First-principles data

PET-OMAD-S (machine-learned potential) gives Cd2SiSeS3 (P1, #1) a lowest optical phonon at the zone centre (negative if imaginary) of 61.23 cm⁻¹.
DFT-r2SCAN gives GaZnZr4 (I422, #97) a resistivity times mean free path, ρλ (along c) of 10.39 10⁻¹⁶ Ω m².
PET-OMAD-S (machine-learned potential) gives Al2STe2 (Imm2, #44) a bulk modulus of 25 GPa.
SevenNet-0 (machine-learned potential) predicts that Lu4Ba3O9 (R32, #155) (-2% biaxial strain in the (0001) plane) has an energy relative to the unstrained cell of 10.76 meV/atom and a mean in-plane stress, positive in tension of -5.356 GPa.
WC predicts that Co6Ti4ScLu (I4/mmm, #139) has a density of states within about 0.4 eV of the Fermi level of 0.909 states/eV per atom, a spin polarisation near the Fermi level of 6.86 % and a largest spin moment on one atom of 0.721 μB.
DFT (LDA) predicts that MoTiZrN3 (Imm2, #44) has a density of states within about 0.2 eV of the Fermi level of 0.438 states/eV per atom.
DFT-r2SCAN predicts that GaAlPdBa (R3m, #160) has an energy of formation of -0.59 eV per atom.
DFT-PBEsol predicts that ZrNiO3 (R-3, #148) (+1% biaxial strain in the (10-10) plane) has a net moment of 0.40 μB per atom.